Within r2SCAN, the Sr-Ir-Al compound SrIrAl2 in #166 is found to have an interband ε2 (0.5 eV) of 0.10, an interband ε2 (0.75 eV) of 4.3, an interband ε2 (1 eV) of 18, an interband ε2 (1.25 eV) of 29, an interband ε2 (1.5 eV) of 19 and an interband ε2 (2 eV) of 10.